DFT results

Within rev-vdW-DF2, the reaction CoCl* → Co* + Cl* on Co/Si-terminated CoSi(100) is found to have a d(Co–Cl) at the transition state for the bond being cleaved of 3.19 Å, an abs(ν_imag) at the TS, rigid slab of 98 cm-1, a transition-state net Bader charge of the adsorbate of -0.73 e and a zero-point energy contribution to the forward activation barrier of -0.01 eV. the reaction CoCl2* + Al* → AlCl* + CoCl* on the Co(0001) surface was studied in rev-vdW-DF2 (remark: the saddle has no imaginary mode on a rigid slab; the saddle is only one stage's, and another may be higher; DFT didn't follow the whole path), where its d(Co–Cl) at the transition state for the bond being cleaved equals 2.20 Å, its r(Cl···Al) of the newly forming bond in the transition structure equals 2.90 Å, its transition-state net Bader charge of the adsorbate equals 0.30 e and its zero-point energy contribution to the forward activation barrier equals -0.01 eV.